DFT results

A Re dopant on a Si site (Re$_{Si}$) in zinc-blende SiGe (an ordered alloy, charge 0, spin 1/2, about D2d symmetry, nucleus: Si with 4 Ge at 2.40 to 2.41 Å, 3.93 Å from the atom with the most spin, mean of 8 alike) was studied in r²SCAN on HSE06 geometries, where its Voronoi spin population of the atom equals 0.021 electrons. A pair made of a Ti dopant on a Hf site and a Sc dopant on a Hf site (Ti$_{Hf}$–Sc$_{Hf}$) in monoclinic HfO$_2$ in P2$_1$/c, no. 14 (charge 0, spin 1/2, about C1 symmetry, nucleus: Hf with 7 O at 2.05 to 2.23 Å, 2.23 Å from the atom with the most spin) was studied in r²SCAN on HSE06 geometries (remark: a lower, rearranged state exists), where its Voronoi spin population of the atom equals -0.012 electrons.